Calculated properties

When the ligand transfer F* + Al(C2H5)3 → C2H5* + AlF(C2H5)2, which hands C2H5 to a top Al atom (originally bonded to 2 O and 2 F) on amorphous Al2O3 surface with an F coverage of 7.2 nm⁻² (cell area 1.11 nm²) is calculated with transition-state theory on HSE06-D3(BJ)//r²SCAN+rVV10 (remark: r2SCAN+rVV10 missed its lab check on barriers; a higher saddle may lie on the way; one patch of a glass that a learned potential made; the products lie above the transition state; the surface is metastable, as it has a lower form), the common logarithm of the elementary-step rate constant in s⁻¹ at 150 °C, referenced to the adsorbed state is 4.8, the common logarithm of the elementary-step rate constant in s⁻¹ at 250 °C, referenced to the adsorbed state is 6.3 and the common logarithm of the elementary-step rate constant in s⁻¹ at 350 °C, referenced to the adsorbed state is 7.2. When a V_O–Cl pair near the amorphous HfO2/1L MoS2 heterointerface (1.1 Å deep in a-HfO2, measured from interface 1) is calculated with HSE06+D3(BJ) (remark: one site in one model; shallow levels aren't counted), the most stable charge state from VBM to CBM of ML MoS2 is 1 e. When a Cl atom (bonded to 4 Cu of the surface) of reacted HCl (split into Cl (on Cu) and H (on Cu)) on clean Cu(100) (adsorption density 0.99 nm⁻²) is calculated with PBEsol ΔSCF on r²SCAN+rVV10 geometries (remark: other products may be lower), the Cl 2p3/2 BE (vs. EF, one-point calibration to experiment) is 198.74 eV. We ran PBE0-D3(BJ) on r²SCAN+rVV10 geometries on the reaction Si-H + HBr → Si-Br + H2 of one molecule with one Si-H bond in hydrogenated amorphous silicon (a-Si:H) containing 10% hydrogen (H12Si108 supercell) (d(Si–H) = 1.49 Å, site selected for a low-lying TS, Si attacked (Si–H 1.49 Å, Si–Si 2.37, 2.42, 2.48 Å), H leaving (bonded to 1 Si)) (remark: a learned potential made the glass) and found that its computed Eg(Γ) before the molecule arrives is 2.23 eV, its computed band gap Eg of the simulation cell (Γ point, pre-reactive complex) is 2.25 eV and its computed supercell band gap at Γ in the product state is 2.22 eV. When Co on Sn's site in rutile SnO2 in P42/mnm (net spin 3 μB at charge 0 and 4 μB at charge -1, in a metastable form at charge 0) is calculated with HISS (remark: such values missed their lab check), the structural relaxation energy of the q = 0 state from the atomic positions of the q = -1 state is 0.81 eV, the S (q = 0, from the q = -1 geometry) is 16, the ħΩ (charge 0, 0/-1 configuration coordinate) is 43 meV, the structural relaxation energy of the q = -1 state from the atomic positions of the q = 0 state is 1.04 eV, the S (q = -1, from the q = 0 geometry) is 20 and the ħΩ (charge -1, 0/-1 configuration coordinate) is 48 meV. We ran a collision-limit estimate on r²SCAN-D4//PBE0-D3(BJ) on the gas-phase reaction TiCpCl3 → TiCpCl2 + Cl (remark: not checked against measurements) and found that its log10 of an upper bound on the high-pressure rate constant in s⁻¹ at 200 °C is -24.3, its log10 of an upper bound on the high-pressure rate constant in s⁻¹ at 300 °C is -17.1 and its log10 of an upper bound on the high-pressure rate constant in s⁻¹ at 400 °C is -12.1. We ran LAK on r²SCAN geometries on an O atom (bonded to 1 In and 2 Ga; 2.86 Å from the defect) at interstitial H (charge -1; as a hydroxyl; nearest metals Ga at 2.4 Å, Ga at 2.5 Å, Ga at 2.8 Å, In at 2.9 Å and In at 3.2 Å) in a-InGaO (In:Ga = 1:2) (remark: such values missed their lab check; a learned potential made the glass; metals trap two of the electrons, and in HSE06 such forms are almost never as stable as charge +1; includes a lasting rearrangement of the glass) and found that its nuclear quadrupole coupling constant C_Q of ¹⁷O is 4.99 MHz. We ran r²SCAN ΔSCF on r²SCAN+rVV10 geometries on an N atom (bonded to 2 H and N, and to Si of the surface) of intact adsorbed N2H4 on bare Si0.5Ge0.5(100) in the p(2×2) buckled-dimer reconstruction (adsorption density 0.82 nm⁻²) (remark: not checked against measurements; one random arrangement of the alloy) and found that its N 1s CLS vs. the N site with 2 H and one N as bonded neighbors in gas-phase N2H4 is 1.03 eV, its initial-state contribution to the N 1s core-level shift relative to N bonded to 2 H and N in gas-phase N2H4 is 3.95 eV and its relaxation contribution to the N 1s chemical shift, referenced to nitrogen bonded to 2 H and one N in the free N2H4 molecule is -2.92 eV. We ran rev-vdW-DF2 on Mo(CO)4 on (110)-oriented tetragonal MoSi2 with a mixed Mo/Si terminating layer (remark: a ligand is bound by another atom than usual) and found that its maximum Mo–O bond distance in the adsorbate is 2.54 Å and its maximum C–O bond distance in the adsorbate is 1.21 Å. When gaseous SiEt2Cl (name: chlorodiethylsilicon) is calculated with binary-encounter-Bethe (BEB) theory on G0W0 levels//ωB97X-D3(BJ) (remark: not checked against measurements), the 70 eV total electron ionisation (EI) cross-section is 19.2 Å², the 100 eV total electron ionisation (EI) cross-section is 18.3 Å², the 200 eV total electron ionisation (EI) cross-section is 14.1 Å², the 500 eV total electron ionisation (EI) cross-section is 8.05 Å² and the 1000 eV total electron ionisation (EI) cross-section is 4.82 Å². We ran rev-vdW-DF2 on the band of the bend of SH bonded to Ge (one mode per cell) at the reacting site after the step S-H* + MoO2Cl2 → S-MoO2Cl* + HCl on Ge(100)-(2×1) with 0.5 ML SH and 0.5 ML H (one of each on every dimer, SH all on one side of the row) (simulation cell of 1.3 nm²) (remark: not checked against measurements; the product may have lower forms) and found that its IR intensity per cell with the field normal to the surface is 0.8 km/mol. When an N atom (in C12H29N3Ta; bonded to 2 C and Ta; N-C 1.47 to 1.48 Å, N-Ta 2.03 Å) of the adsorbed product of the step O-H* + Ta(NtBu)(NEt2)3 → O-Ta(NtBu)(NEt2)2* + HNEt2 on (-111)-oriented monoclinic ZrO2 after surface hydroxylation (4.5 × 10¹⁴ OH/cm² in bridging sites) (adsorption density 0.75 nm⁻²) is calculated with r²SCAN ΔSCF on r²SCAN+rVV10 geometries (remark: not checked against measurements; the product may have lower forms), the N 1s binding energy shift with respect to N bonded to 2 C and Ta in gas-phase TBTDET is -0.20 eV, the initial-state part of the N 1s shift (relative to N bonded to 2 C and Ta in gaseous Ta(NtBu)(NEt2)3) is 0.86 eV and the final-state (screening) part of the N 1s shift (relative to N bonded to 2 C and Ta in gaseous Ta(NtBu)(NEt2)3) is -1.06 eV. When an In atom (bonded to 6 O; 2.60 Å from the defect) at interstitial H (charge -1; as a hydroxyl; nearest metals Ga at 2.4 Å, Zn at 2.5 Å, In at 2.6 Å, In at 2.8 Å and In at 2.9 Å) in amorphous In-Ga-Zn oxide (In:Ga:Zn = 3:1:1) is calculated with r2SCAN meta-GGA (remark: such values missed their lab check, which had only other elements; a learned potential made the glass; it may ionize in a larger cell; metals trap two of the electrons, and in HSE06 such forms are almost never as stable as charge +1; includes a lasting rearrangement of the glass), the ¹¹⁵In C_Q is -246 MHz and the electric-field-gradient (EFG) asymmetry η is 0.84. We ran r²SCAN+rVV10 on free-standing SnO monolayer with Si at the Sn site (remark: the same atoms are lower as another defect; such values missed their lab check) and found that its (1+/0) defect level above the top of the valence band is 1.71 eV, its (1+/0) defect level below the bottom of the conduction band is 1.71 eV, its vacuum-aligned ε(+1/0) is -4.14 eV, its (0/1−) defect level above the top of the valence band is 2.80 eV, its (0/1−) defect level below the bottom of the conduction band is 0.62 eV and its vacuum-aligned ε(0/-1) is -3.05 eV. When the reaction Zn(Me2amd)2* → Zn(Me2amd)2(g) (Me2amd = N,N'-dimethylacetamidinate) at the added Zn atom (originally bonded to 5 F) on ZnF2(110) carrying one additional ZnF2 formula unit (cell area 1.65 nm²) is calculated with HSE06-D3(BJ)//r²SCAN+rVV10 (remark: not checked against measurements), the desorption energy of the etching product is 2.89 eV. We ran harmonic transition-state theory on RPBE//rev-vdW-DF2 on the reaction SiH3Cl* → SiH2Cl* + H* on Si-terminated CoSi2(111) precovered with 5.4 Co per nm² (1.12 nm² cell) (remark: an adsorbed state may be short-lived; it may split as it lands; DFT didn't follow the whole path) and found that its log10 of the forward rate coefficient in s⁻¹ at 200 °C is 12.8, its log10 of the forward rate coefficient in s⁻¹ at 300 °C is 12.8 and its log10 of the forward rate coefficient in s⁻¹ at 400 °C is 12.8. We ran ωB97M-V/SMD//B3LYP-D4 on the third transition state in the aqueous cleavage of the Si-N bond of Si(OPO(OH)2)(OH)2-NHSiH3 (a cluster model of nitride in phosphoric acid) by HF with H3PO4 (3 further explicit waters, etchant at 1 mol/L, its parts already together, associative path; at this point: Si-O breaks) and found that its Wiberg index of the scissile Si–N bond to the leaving group is 0.52, its central Si atomic charge (IAO) is 1.89 e and its IAO charge q(N) of the leaving atom is -0.94 e. When one impact of a neutral 25 eV He atom on clean W(100) (incidence ⊥ surface, top-layer W 0.90 Å off the incident axis, another W 1.31 Å off it at depth 1.5 Å, slab T = 0 K, depth from the top host atom (+ below, − above)) is calculated with r²SCAN molecular dynamics (remark: one trajectory, not a mean), the projectile nearest-neighbour distance after 311.8 fs is 1.69 Å. We ran HSE06 ΔSCF on r²SCAN geometries on an O atom (neighbours Ga at 1.92 Å (which has 4 O), Zn at 1.97 Å (4 O), Zn at 2.05 Å (4 O), Zn at 2.13 Å (3 O); 2.51 Å from the defect) at an O vacancy holding one H (charge -1; as H on metal; the missing O was bonded to 1 Ga and 3 Zn; nearest metals Ga at 1.6 Å, Zn at 1.8 Å, Zn at 2.1 Å, Zn at 2.7 Å and Ga at 3.2 Å) in a-GaZnO (Ga:Zn = 1:5) (remark: not checked against measurements; a learned potential made the glass; metals trap two of the electrons, and in HSE06 such forms are almost never as stable as charge +1; without the cell's charged background, about 0.2 eV higher per unit of positive charge) and found that its ΔBE(O 1s) relative to the O mean in the defect-free film is 0.28 eV. When the reaction ZrBr4* + Al* → ZrBr3* + AlBr* on Al-terminated D023-ZrAl3(110) is calculated with rev-vdW-DF2 (remark: this method puts whole depositions too far uphill), the ΔrE for separately adsorbed species is 0.71 eV. We ran ωB97M-V//r²SCAN+rVV10 on the reaction O-H* + (O)2SiH(NMe2)* → (O)3SiH* + HNMe2 (later ligand exchange; following O-H* + SiH(NMe2)3 → O-SiH(NMe2)2* + HNMe2 and then O-H* + O-SiH(NMe2)2* → (O)2SiH(NMe2)* + HNMe2; the grafted Si is bonded to two O of the surface) on amorphous SiO2 with 4.1 OH per nm² (1.45 nm² cell) (remark: r2SCAN+rVV10 missed its lab check on barriers; may be largely strain; one patch of a glass that a learned potential made; the path ends above the lowest product, and the step's own rise may be far lower) and found that its overall energy barrier including desorption (largest rise from any state to a later one) is 1.77 eV. We ran rev-vdW-DF2 on the band of the torsion of OH bonded to Si (mixed with the motion of the slab's own bonds; 2 modes per cell) at the reacting site before the step O-H* + MoO2Cl2 → O-MoO2Cl* + HCl on 4H-SiC(0001):OH (1 OH per top Si) (simulation cell of 1.0 nm²) (remark: an idealized termination; less sure, as it couples to atoms that were held) and found that its ω_harm (intensity-weighted mean) is 611 1/cm. When La on Sc's site next to a vacancy of Sc in cubic Sc2O3 in Ia-3 (in the lowest form on its migration path) is calculated with HSE06 hybrid DFT (remark: a rival form or path lies close; not checked against measurements), the relaxation volume in charge state -3 with the Fermi level at the valence band maximum is 24.5 Å^3 and the relaxation volume in charge state -3 with the Fermi level at the conduction band minimum is 20.6 Å^3. We ran ωB97M-V/SMD//B3LYP-D4 on the splitting by OH⁻ dissolved in water of the Si-Si bond between adjacent SiH2 units of the ring SiH2(SiH2)4 (a cluster standing in for amorphous silicon) (explicit solvation by 3 further H2O, 1 mol dm⁻³ etchant, by an associative mechanism) (remark: this method missed its lab check; the change with temperature is unreliable) and found that its ΔG‡(80 °C, largest rise from reactants or any earlier minimum) is 63.4 kJ/mol and its log₁₀(k_TST/s⁻¹) per bond (80 °C, [etchant] = 1 M) is 3.5.